Crystal	Symmetry	Case	Theory	Remark	Defect formation enthalpy ΔH_f [eV]
ZrSb	Cmcm	neutral H in an interstitial position, 36-atom simulation cell, Sb-rich chemical potentials	PBEsol	-	-1.15
In2Al	Fddd	neutral In monovacancy (13-fold site), 36-atom simulation cell, In-rich chemical potentials	PET-OMAD-S (machine-learned potential)	-	0.58
Y4Rh3Au	P4/mmm	neutral antisite Au on the Rh sublattice (site 1 of 2), pure-element reservoirs, 32-atom supercell	PBEsol	-	-0.04
In3GeO6	Cmc2_1	neutral O monovacancy (site 1 of 4), pure-element reservoirs, 40-atom supercell	MACE-MPA-0 (machine-learned potential)	doubtful	2.43